According to r2SCAN meta-GGA, tetragonal garnet CaGeO₃ has a mass per unit volume of 4.41 g/cc, an E_hull (compound itself excluded from the hull) of -9 meV/atom and a cohesive energy per atom of 5.43 eV atom⁻¹. Experiment gives it a density of 4.44 g/cm³ (garnet).
According to r2SCAN+U, monoclinic Sr₄Cu₂O₇ [C2/m] has a mass per unit volume of 4.63 g/cc and an E_hull (compound itself excluded from the hull) of 139 meV/atom.